First-principles data

Compound; System; Method; Remark; Segregation energy from a substitutional site in bulk CuAl2 (negative if bound) (most stable site) [eV]
Cl in place of Al at the Σ = 5 (310) symmetric tilt grain boundary (tilt axis [001]) in θ-CuAl2; one solute atom per 0.91 nm²; PBEsol; not checked against measurements; -1.40